DFT results

We ran r2SCAN on an a-NdScO₃/Si gate stack (remark: a learned potential made the glass; this method failed its lab check) and found that its dielectric film density is 5.392 g cm⁻³ and its electronic contribution to the insulator's dielectric constant is 4.164.
When an a-Si₀.₅Ti₀.₅O₁.₂₂N₀.₅₂/4H-SiC gate stack is calculated with r2SCAN with hybrid band edges (remark: a learned potential made the glass), the valence band discontinuity (hole barrier) is 1.274 eV.